- CrNbSe4 in P-6m2: r²SCAN+rVV10 abs(C_Q) for Nb 59.3 MHz, position of the highest-frequency peak in the niobium NQR spectrum 9.88 MHz
- Ca4SbAsO in I4mm: DFT-r2SCAN abs(C_Q) for As 22.0 MHz, position of the highest-frequency peak in the arsenic NQR spectrum 11.0 MHz, electric field gradient (EFG) V_zz at oxygen nuclei 2.29 ×10²¹ V/m², η of the EFG at O 0.00, abs(C_Q) for O 1.42 MHz, position of the highest-frequency peak in the oxygen NQR spectrum 0.426 MHz
- La6RuRh2Pd in R3: DFT-r2SCAN abs(C_Q) for Pd 107 MHz, position of the highest-frequency peak in the palladium NQR spectrum 32.0 MHz
- La2Cu4Zn3Ga in P-4m2: DFT-r2SCAN abs(C_Q) for Ga 9.13 MHz, position of the highest-frequency peak in the gallium NQR spectrum 4.57 MHz
- Ca4As2S in I-42d: DFT-r2SCAN abs(C_Q) for As 36.9 MHz, position of the highest-frequency peak in the arsenic NQR spectrum 19.8 MHz, electric field gradient (EFG) V_zz at sulfur nuclei 2.15 ×10²¹ V/m², η of the EFG at S 0.00, abs(C_Q) for S 3.60 MHz, position of the highest-frequency peak in the sulfur NQR spectrum 1.80 MHz
- Hf4GaGe in I422: DFT-r2SCAN abs(C_Q) for Ga 41.1 MHz, position of the highest-frequency peak in the gallium NQR spectrum 20.6 MHz, electric field gradient (EFG) V_zz at germanium nuclei 8.98 ×10²¹ V/m², η of the EFG at Ge 0.00, abs(C_Q) for Ge 42.6 MHz, position of the highest-frequency peak in the germanium NQR spectrum 7.10 MHz
- K3ScSb2 in Ibam: r²SCAN+rVV10 abs(C_Q) for Sb 78.6 MHz, position of the highest-frequency peak in the antimony NQR spectrum 23.3 MHz
- Ti3Mn2Al in P4/mmm: DFT-r2SCAN abs(C_Q) for Al 2.87 MHz, position of the highest-frequency peak in the aluminum NQR spectrum 0.862 MHz
- SrMgCuGa2 in Imm2: DFT-r2SCAN abs(C_Q) for Mg 1.26 MHz, position of the highest-frequency peak in the magnesium NQR spectrum 0.367 MHz, electric field gradient (EFG) V_zz at copper nuclei 3.20 ×10²¹ V/m², η of the EFG at Cu 0.18, abs(C_Q) for Cu 17.0 MHz, position of the highest-frequency peak in the copper NQR spectrum 8.56 MHz
- CaPdCuGa in R3m: DFT-r2SCAN abs(C_Q) for Pd 162 MHz, position of the highest-frequency peak in the palladium NQR spectrum 48.7 MHz, electric field gradient (EFG) V_zz at copper nuclei 6.62 ×10²¹ V/m², η of the EFG at Cu 0.00, abs(C_Q) for Cu 35.2 MHz, position of the highest-frequency peak in the copper NQR spectrum 17.6 MHz
- CaScAu4Ga2 in R-3m: DFT-r2SCAN abs(C_Q) for Sc 0.862 MHz, position of the highest-frequency peak in the scandium NQR spectrum 0.185 MHz, electric field gradient (EFG) V_zz at gallium nuclei 5.32 ×10²¹ V/m², η of the EFG at Ga 0.00, abs(C_Q) for Ga 22.0 MHz, position of the highest-frequency peak in the gallium NQR spectrum 11.0 MHz
- MoNiPt2 in Pmmm: DFT-r2SCAN abs(C_Q) for Ni 17.0 MHz, position of the highest-frequency peak in the nickel NQR spectrum 8.86 MHz
- HfNiRhPt in Pmmm: DFT-r2SCAN abs(C_Q) for Ni 5.09 MHz, position of the highest-frequency peak in the nickel NQR spectrum 2.62 MHz, electric field gradient (EFG) V_zz at rhodium nuclei -6.62 ×10²¹ V/m², η of the EFG at Rh 0.61
- HfZrCo2Zn in Imm2: DFT-r2SCAN abs(C_Q) for Zr 8.80 MHz, position of the highest-frequency peak in the zirconium NQR spectrum 2.45 MHz, electric field gradient (EFG) V_zz at cobalt nuclei -1.22 ×10²¹ V/m², η of the EFG at Co 0.73, abs(C_Q) for Co 12.4 MHz, position of the highest-frequency peak in the cobalt NQR spectrum 2.51 MHz
- Ba3Pd4Au4 in I-43m: DFT-r2SCAN abs(C_Q) for Pd 137 MHz, position of the highest-frequency peak in the palladium NQR spectrum 41.0 MHz
- Sc2TiIr3 in Cmmm: DFT-r2SCAN abs(C_Q) for Ti 8.15 MHz, position of the highest-frequency peak in the titanium NQR spectrum 1.63 MHz